DFT results

Ni$_{2}$LaGeAs (space group P4/nmm) | r²SCAN | As-4p N(E$_{F}$) per eV per As atom 0.33
Cu$_{4}$Er$_{3}$Si$_{4}$ (space group Immm) | r²SCAN | Er 5d PDOS per atom integrated over occupied states 2.4 | centre of gravity of the occupied Er 5d states with respect to the Fermi energy -2.89 eV | Cu 3d PDOS per atom integrated over occupied states 9.7 | centre of gravity of the occupied Cu 3d states with respect to the Fermi energy -3.54 eV | Si 3p PDOS per atom integrated over occupied states 3.3 | centre of gravity of the occupied Si 3p states with respect to the Fermi energy -3.06 eV